formula; space group; theory; result
AuF₂; I4/mcm; r2SCAN; E_form -0.96 eV/atom
K3LaNp2Te6; C2/m; r2SCAN+rVV10; "E above hull 0.0 meV atom⁻¹; E_coh per atom 4.19 eV/atom; mass density 5.54 g/cm^3"
SnY₄Sb₂Se; P2/m; r2SCAN+rVV10; average volume per atom 28.3 Å3/atom
In₄Pd₂Lu₅; Pbam; r2SCAN; "⟨V_Bader⟩(Lu) 16.5 Å3; ⟨V_Bader⟩(Pd) 25.0 Å3; ⟨V_Bader⟩(In) 29.7 Å3"
TiLaRbSe₄; P2₁/m; r2SCAN+rVV10; electron band mass 2.60 m_e
WLi₂O₄-IV; C2/c; r2SCAN; "hole effective mass at 3° from the normal to the ab plane 2.6 m_e; effective mass of holes at 3° to the a-axis 4.3 m_e; hole effective mass along [010] 4.7 m_e"
AuBa; Cmcm; r2SCAN; "intensity reflection coefficient at 450 nm 25 %; intensity reflection coefficient at 550 nm 40 %; intensity reflection coefficient at 633 nm 53 %; intensity reflection coefficient at 650 nm 55 %"
AlPd₈; I4/mmm; r2SCAN; "N_4d(E_F) of Pd in states/(eV·Pd atom) 1.21; N_3p(E_F) of Al in states/(eV·Al atom) 0.16"
Ni₁₅Fe₄Sb; P4/mmm; r2SCAN; "electron occupation of the 5p subshell per antimony atom 3.6; centre of gravity of the occupied Sb 5p states with respect to the Fermi energy -5.50 eV"
Y₂C₃N₆; C2/m; r2SCAN; electron band mass 0.83 m_e
PuCrRbO₆; P2₁; r2SCAN+U; average volume per atom 18.7 Å3/atom
RbGeCl3; P21/m; r2SCAN+rVV10; energy spacing of the two uppermost valence bands 0.00 eV
Re₂NaO₂Cl₆; Immm; r2SCAN+rVV10; E_form -1.36 eV/atom
C18H15BrF3NO; P1; r2SCAN+rVV10; "electron occupation of the 2p subshell per nitrogen atom 3.7; centroid of the occupied N 2p PDOS (E_VBM = 0) -5.91 eV; electron occupation of the 4p subshell per bromine atom 5.0; centroid of the occupied Br 4p PDOS (E_VBM = 0) -2.44 eV; electron occupation of the 2p subshell per fluorine atom 5.2; centroid of the occupied F 2p PDOS (E_VBM = 0) -6.19 eV"
NiErP; P6₃/mmc; r2SCAN; "wavelength of the dip in R(λ) 400 nm; dip reflectivity R_dip 27 %"
ZnHgTe₂; R3m; r2SCAN+rVV10; "in-plane electron effective mass m*_ab 0.045 m_e; electron m* (∥ c) 0.065 m_e"
V₂TlRbCl₈; R-3; r2SCAN+U+rVV10; "hole effective mass m_h* in the (001) plane 4.1 m_e; c-axis hole mass m_h,c 14 m_e"
Sn₄InIr₃Sr₂; P-4m2; r2SCAN; resistivity × MFP, worst axis 34.7 ×10⁻¹⁶ Ω m²
InSb₃S₆; Cmc2₁; r2SCAN+rVV10; "⟨V_Bader⟩(In) 19.6 Å3; ⟨V_Bader⟩(Sb) 22.5 Å3; ⟨V_Bader⟩(S) 29.0 Å3"
SrCoN3; Cmcm; r2SCAN; resistivity × MFP, worst axis 610 ×10⁻¹⁶ Ω m²
Li₂TlCO₇P; P2₁/m; r2SCAN; "electron occupation of the 6s subshell per thallium atom 0.8; centroid of the occupied Tl 6s PDOS (E_VBM = 0) -6.25 eV; electron occupation of the 6p subshell per thallium atom 0.7; centroid of the occupied Tl 6p PDOS (E_VBM = 0) -4.41 eV; electron occupation of the 2p subshell per carbon atom 1.4; centroid of the occupied C 2p PDOS (E_VBM = 0) -5.83 eV"
Ni₂LaPN; Cmcm; r2SCAN; resistivity × MFP, worst axis 18.6 ×10⁻¹⁶ Ω m²
Tl2SrSnO6; R3; r2SCAN shifted to the HSE06 gap; "RI (long-wavelength limit) 2.24; high-frequency dielectric constant ε_∞ 5.02; real part of the complex refractive index at 589 nm 2.56; zero-frequency electronic birefringence Δn(0) 0.061; refractive-index anisotropy at 589 nm 0.094; photon energy hν at the 1 per micron onset of direct absorption 2.06 eV"
Ag₂BaLi₄; P4₂/mnm; r2SCAN; "electron occupation of the 5p subshell per barium atom 6.0; centre of gravity of the occupied Ba 5p states with respect to the Fermi energy -14.17 eV; electron occupation of the 4d subshell per silver atom 9.9; centre of gravity of the occupied Ag 4d states with respect to the Fermi energy -4.91 eV"
CdCsIBr₂; P2₁/m; r2SCAN+rVV10; "⟨V_Bader⟩(Cs) 39.0 Å3; ⟨V_Bader⟩(Cd) 20.5 Å3; ⟨V_Bader⟩(I) 52.5 Å3; ⟨V_Bader⟩(Br) 40.4 Å3"
InNi₉Ge₂; P4/mmm; r2SCAN; "energy width ΔE of the hyperbolic window 0.00 eV; average interband ε₂ between 800 and 2500 nm 66"
Li2CeP2; P-3m1; r2SCAN; "⟨V_Bader⟩(Li) 3.8 Å3; ⟨V_Bader⟩(Ce) 19.7 Å3; ⟨V_Bader⟩(P) 36.1 Å3"
Ti3Sn; Cmcm; r2SCAN; "electron occupation of the 3d subshell per titanium atom 3.0; centre of gravity of the occupied Ti 3d states with respect to the Fermi energy -1.29 eV; electron occupation of the 5s subshell per tin atom 1.4; centre of gravity of the occupied Sn 5s states with respect to the Fermi energy -8.28 eV; electron occupation of the 5p subshell per tin atom 3.3; centre of gravity of the occupied Sn 5p states with respect to the Fermi energy -3.10 eV"
Np₂I₈Br; P1; r2SCAN+rVV10; average volume per atom 40.8 Å3/atom
PtSrGe; P2₁3; r2SCAN; "electric field gradient (EFG) V_zz at strontium nuclei 0.25 ×10²¹ V/m²; η of the EFG at Sr 0.00; Sr quadrupolar coupling constant C_Q (absolute value) 1.86 MHz; highest nuclear quadrupole resonance frequency of strontium 0.310 MHz; electric field gradient (EFG) V_zz at germanium nuclei 9.44 ×10²¹ V/m²; η of the EFG at Ge 0.00"
Sr2Pd3AuZn4; P-4m2; r2SCAN; "color coordinate L* 86; CIELAB a* (+ red, − green) -2; b* (CIELAB color) 10; chroma (C*_ab) 10"
La₈Ge₃Se₄S; R-3m; r2SCAN+rVV10; "optical dielectric constant (real part, 633 nm) 4.9; ε_2 at 633 nm 7.4"